First-principles data

Crystal	Space group	System	Functional	Remark	Result
TiPd5Sb	P4/mmm, no. 123	Pb_{Sb} center, 1-in-4 replacement	OFR2	-	density of states within about 0.4 eV of the Fermi energy 0.562 states/eV per atom
Mn3Au4	I4/mmm, no. 139	vanadium replacing manganese (14-fold site), 1-in-15 replacement	PBEsol	not the ground state	density of states within about 0.4 eV of the Fermi energy 0.654 states/eV per atom; spin polarization near the Fermi level -22.63 %; total spin magnetic moment of the cell 54.71 Bohr magnetons; largest atomic spin magnetic moment 3.886 Bohr magnetons
In3B3P5As	P3m1, no. 156	Ga_{B} center (next to 3 As and 1 P), 1-in-9 replacement	LDA	-	density of states within about 0.4 eV of the Fermi energy 0.110 states/eV per atom
Y2Ni3ZnGa4	P-4m2, no. 115	neutral V_{Ni} center (5-fold site), periodic cell with 30 atoms	r2SCAN	-	density of states within about 0.4 eV of the Fermi energy 0.583 states/eV per atom